Simulation summary

compound  symmetry  functional  remark  net moment [μB per atom]
SnNb2O7  C2/c  r2SCAN meta-GGA  -  0.00
InGe3N3  No. 147  r2SCAN meta-GGA  -  0.00
Cs6GaSb3  P21/m  r2SCAN+rVV10  -  0.00
Ca3NbO5 (calcium niobium oxide)  No. 4  r2SCAN meta-GGA  -  0.00
BaCO3  Pmmn  r2SCAN meta-GGA  -  0.00
SrNbWO6  Amm2  r2SCAN meta-GGA  the magnetic order is undecided  0.05
NbRuS4 (niobium ruthenium sulfide)  No. 62  r2SCAN+rVV10  -  0.00
Zr7O8N4  P1  HSE06 hybrid DFT  -  0.00
ThZrSe2S2  No. 11  r2SCAN+rVV10  -  0.00
RuAl2Sn4  C2  r2SCAN meta-GGA  -  0.00
Cu2NiWS5 (copper nickel tungsten sulfide)  No. 113  r2SCAN+rVV10  -  0.00
Y2Sc2ZrP3 (yttrium scandium zirconium phosphide)  No. 2  r2SCAN+rVV10  -  0.00
YZnGaO4 (yttrium zinc gallium oxide)  No. 12  r2SCAN meta-GGA  -  0.00
AlTiTaN4 (aluminum titanium tantalum nitride)  No. 139  r2SCAN meta-GGA  -  0.00
Cr3CAs  No. 63  r2SCAN meta-GGA  -  0.60
La3MoO6 (lanthanum molybdenum oxide)  No. 12  r2SCAN meta-GGA  -  0.00
La2Tc3O9 (lanthanum technetium oxide)  No. 165  HSE06 hybrid DFT  -  0.00
Ta2Ni8Cu2Zn5Al3  No. 99  r2SCAN meta-GGA  -  0.00
manganese(III) oxychloride  No. 11  r2SCAN+rVV10  -  0.00
Ti3Cu3Sb4 (titanium copper antimonide)  No. 164  r2SCAN+rVV10  -  0.00
KZn2Po2  No. 13  r2SCAN meta-GGA  -  0.00
Fe-Pd-Al compound FePd2Al3  No. 123  r2SCAN meta-GGA  -  0.00
Sr3LaMo3O12 (strontium lanthanum molybdenum oxide)  No. 2  r2SCAN+U  -  0.00
Zr6MnRu3Zn2O2  No. 166  r2SCAN meta-GGA  -  0.00
Ni7IrTa4Te8 (nickel iridium tantalum telluride)  No. 8  r2SCAN+rVV10  -  0.00
Ag3GaSnO5 (silver gallium tin oxide)  No. 157  r2SCAN+rVV10  -  0.00
Mg3SbN  P-3m1  r2SCAN meta-GGA  -  0.00
CaLu2(NO3)8  No. 82  HSE06 hybrid DFT  -  0.00
La20Mn8AgC12Sb7  No. 225  r2SCAN meta-GGA  the magnetic order is undecided  0.00
LiSr3OsO6  C2  r2SCAN meta-GGA  -  0.00
K3Fe2Co4As6  C2/m  r2SCAN meta-GGA  -  0.00
La2VTe4 (lanthanum vanadium telluride)  No. 74  r2SCAN+rVV10  -  0.00